Calculated properties

At the rev-vdW-DF2 level, Nb_1 on bare monoclinic HfO₂(-111) (unreacted on the surface) (remark: the same calculation in r2SCAN+rVV10 missed its lab check; rests on an intact structure that is metastable against reacting with the surface; the program warned about an electronic state) shows a binding energy against the free atom (positive if bound) of 2.94 eV.
According to HSE06 ΔSCF on r2SCAN+rVV10 geometries, a C atom (in CH3O3S; bonded to 3 H and S) of the adsorbed product of the step OH* + MeSO3H → O3SMe* + H2O on hydroxyl-covered anatase TiO₂(001) with a terminal OH density of 4.7 × 10¹⁴ cm⁻² (at a coverage of 0.78/nm²) (remark: not checked against measurements; the real surface's full reconstruction is left out; the product may have lower forms) has a core-level C 1s binding-energy shift (relative to C bonded to 3 H and S in gaseous MeSO3H) of -0.92 eV.
At the optB88-vdW//rev-vdW-DF2 level, (CH₃)₃CNH₂* → CH₃C(CH₂)(CH₃)NH₂* + H* on Ru(0001) already carrying 9.8 × 10¹⁴ O adatoms/cm² (slab area 1.02 × 10⁻¹⁴ cm² per cell) (remark: the same calculation in rev-vdW-DF2 missed its lab check on clean surfaces' barriers; any barrier to entering the layer is left out) shows an energy of the transition state relative to the gas-phase reactant of -0.84 eV.
At the B3LYP-D4/C-PCM level, the aqueous oxidation of the Ge-Si bond of Ge(SiH3)2(OH)-SiH3 (a cluster model of SiGe) by H2SO5 (3 further explicit waters, etchant at 1 mol/L, its parts already together, one-step oxidation) (remark: this method missed its lab check; ωB97M-V's barriers for Ge and SiGe are far above those from measured etch rates) shows a Gibbs energy rise at 25 °C (between the two points that set ωB97M-V's barrier) of 63.1 kJ/mol.
According to DFT-HSE06, a substitutional vanadium impurity at the magnesium site in ordered Mg₀.₅Zn₀.₅Se (space group P-4m2) (chemically ordered alloy) has a distance from the V atom to its nearest neighbour, Se (charge +1) of 2.43 Å, a displacement of the V atom from the lattice site (charge +1) of 0.01 Å, a distance from the V atom to its nearest neighbour, Se (charge 0) of 2.53 Å and a displacement of the V atom from the lattice site (charge 0) of 0.13 Å.
At the r2SCAN on r2SCAN+rVV10 geometries level, a C atom (in a molecule with no bond to the surface; bonded to 4 C; C-C 1.53 to 1.54 Å) of intact adsorbed 2,2,6,6-tetramethyl-3,5-heptanedione (enol) on hydroxylated alpha-phase Al₂O₃ (0001) with 15.3 × 10¹⁴ bridging OH groups per cm² (at a coverage of 0.73/nm²) shows a Bader charge of C (ground state) of 0.07 e, a Bader charge of C (with the core hole, counting its charge) of -1.00 e and an adsorbate's gain of Bader electrons with the core hole (which overstates the charge transfer) of 0.06.
At the DFT-HSE06 level, a substitutional titanium impurity at the silicon site complexed with the oxygen interstitial in 4H-SiC (space group P6₃mc) (4H polytype, charge +1, spin 1/2, on the quasi-cubic site of Si, about Cs symmetry, nucleus: Si with 4 C at 1.84 to 1.88 Å, 1.84 Å from the atom with the most spin, mean of 2 alike) (remark: the isotropic part lacks core polarization) shows a principal ²⁹Si hyperfine value (smallest in size) of 22.3 MHz, a principal ²⁹Si hyperfine value (middle in size) of 23.6 MHz and a principal ²⁹Si hyperfine value (largest in size) of 25.0 MHz.
At the DFT-HSE06 level, Ir on B's site in Al7BN8 (space group Cm) (an ordered alloy) (remark: spin-orbit coupling matters here, and is left out; less sure for a partly filled d or f shell; the host's gap may be too narrow) shows a transition level above valence band (-1/-2) of 3.81 eV, a transition level below conduction band (-1/-2) of 1.23 eV, a transition level above valence band (-2/-3) of 4.43 eV and a transition level below conduction band (-2/-3) of 0.61 eV.
According to ωB97M-V/C-PCM//B3LYP-D4 with no outer waters, the aqueous equilibrium [Ag(NO3)(H2O)3] + NO3⁻ ⇌ [Ag(NO3)2(H2O)2]⁻ + H2O (ligand, in any protonation state: nitrate) (remark: the same calculation in ωB97M-V/SMD missed its lab check) has a log10 of the binding constant at 25 °C of -0.4.
At the r2SCAN+rVV10 level, Pca2₁ HfO₂ with 12.5% Ti on the cation sites (ε = +2% (biaxial), (001) film, Hf₂₈Ti₄O₆₄ SQS supercell, uniform P reversal, spacer and polar layers trading places) shows a volume per cation site (at the transition state) of 33.65 Å³ and a computed band gap (at the transition state) of 3.4 eV.
According to HSE06 on r2SCAN geometries, an O atom (bonded to 2 Ga and 1 Zn; 2.43 Å from the defect) at an O vacancy holding two H (charge +2; as one H on metal and a hydroxyl; the missing O was bonded to 1 Ga and 3 Zn; nearest metals Ga at 1.7 Å, Zn at 2.1 Å, Zn at 2.3 Å, Zn at 2.9 Å and Ga at 3.4 Å) in amorphous Ga-Zn oxide (Ga:Zn = 1:2) (remark: such values missed their lab check; a learned potential made the glass) has a quadrupole coupling C_Q of ¹⁷O of 5.76 MHz.
At the DFT-r2SCAN level, a Ga atom (bonded to 5 O at 1.85 to 2.11 Å) in amorphous indium gallium zinc oxide with an atomic ratio of In:Ga:Zn = 1:4:1 (quenched structure 5, no defects) (remark: such values missed their lab check; a learned potential made the glass) shows a quadrupole coupling C_Q of ⁷¹Ga of 13.7 MHz and a field-gradient asymmetry η of 0.86.